Simulation summary

Compound & Space group & System & Method & Result \\
\hline
hexagonal PtSb2Zr6 & P-62m & r2SCAN-relaxed structure & HSE06 hybrid DFT & Sharvin conductance per unit area through the (0001) plane 0.728 ×10¹⁵ S/m²; Sharvin conductance per unit area through the (10-10) plane 0.164 ×10¹⁵ S/m²; Sharvin conductance per unit area through the (11-20) plane 0.165 ×10¹⁵ S/m²; Sharvin conductance per unit area through the (10-11) plane 0.642 ×10¹⁵ S/m² \\
transition state of hydrogen in-diffusion at the silicon-terminated NiSi2(111) surface & - & the most weakly bound atom of an adsorbed layer of 9.8 H atoms/nm² (5 per cell), with the others left on the surface, between its most stable site up to 2.58 Å deep and that 2.58 to 5.16 Å deep & rev-vdW-DF2 & H z-coordinate relative to the top atoms of the clean slab (positive towards vacuum) -3.64 Å; shortest d(H–Ni) 1.58 Å; shortest d(H–Si) 1.65 Å; r(H···H) to the closest other H in the layer 5.33 Å; Bader charge on H -0.58 e \\